Within DFT (PBEsol), KLiTa₂O₆ (potassium lithium tantalum oxide) [R3, rhombohedral] is found to have a cell volume per atom of 15.1 Å^3/atom. TiTa₄VC₄ (titanium tantalum vanadium carbide) [C2/m, monoclinic] ((001) biaxial strain, ε = +2%) was studied in PET-OMat-S (machine-learned potential), where its cell volume per atom equals 12.6 Å^3/atom. Within MACE-MPA-0 (machine-learned potential), InGaBN₃ [Cm, monoclinic] is found to have a cell volume per atom of 10.6 Å^3/atom. HfZrO4 [Cmmm] (-3% biaxial strain in the (001) plane) was studied in SevenNet-l3i5 (machine-learned potential), where its cell volume per atom equals 12.5 Å^3/atom.